Calculated properties

- TaZn$_3$(221) surface in Pm-3m: PBEsol vacuum work function 4.28 eV
- bcc Pd(110) surface: r2SCAN+rVV10 vacuum work function 5.22 eV; vs measured: Pd (Fm-3m): work function 5.07 eV (single crystal, (110) face, recommended from several methods)
- NaSn$_2$Se$_3$(010) surface in Immm: r2SCAN+rVV10 vacuum work function 4.38 eV
- ordered Hf$_{0.25}$Zr$_{0.75}$N(01-18) surface in R-3m: PBEsol vacuum work function 2.35 eV
- Ru2TiGe in Fm-3m, (100) surface: r2SCAN+rVV10 vacuum work function 3.61 eV
- Zr$_6$AuIn(312) surface in Pm-3: r2SCAN vacuum work function 3.47 eV
- MgNiIn(10-13) surface in P6$_3$/mmc, NSP calculation: r2SCAN vacuum work function 3.86 eV
- rock-salt GdO(100) surface: r2SCAN vacuum work function 2.79 eV
- Fe$_5$Pt$_6$Ge(100) surface in Immm: r2SCAN vacuum work function 4.82 eV
- Sc5Ge3 in P63/mcm, (11-22) surface: PBEsol vacuum work function 3.57 eV
- ThNi2Si2 in P4/nmm, (111) surface, no spin: r2SCAN vacuum work function 4.02 eV
- V(310) surface in Im-3m: PBEsol vacuum work function 3.93 eV; vs measured: V (bcc, Im-3m): work function 4.09 eV (thermal work function)
- YMgCu$_4$(100) surface in F-43m: r2SCAN vacuum work function 3.84 eV
- CaPd$_4$Sb$_2$(210) surface in P4$_2$/mnm: r2SCAN vacuum work function 3.87 eV
- Pd3NdS4 in Pm-3n, no. 223, (111) face: r2SCAN vacuum work function 4.53 eV
- SnGe2As3 in P-3m1, (01-12) surface: optB86b-vdW vacuum work function 4.54 eV
- D0a NbPt$_3$(102) surface: r2SCAN+rVV10 vacuum work function 5.11 eV
- Li2AgSn2 in I41/amd, (001) surface: r2SCAN+rVV10 vacuum work function 4.13 eV
- ZrZnAl$_2$(111) surface in P4/mmm: r2SCAN vacuum work function 4.44 eV
- shandite Rh$_3$Tl$_2$S$_2$(0001) surface: r2SCAN+rVV10 vacuum work function 4.75 eV
- YGe$_2$(130) surface in Cmcm: r2SCAN vacuum work function 3.80 eV
- Ti2Nb3Mo4 in P-3m1, (11-20) surface: r2SCAN vacuum work function 4.60 eV
- Th$_2$C(100) surface in Fd-3m: r2SCAN vacuum work function 2.93 eV
- ZrBeSi(10-11) surface in P6$_3$/mmc: r2SCAN vacuum work function 3.68 eV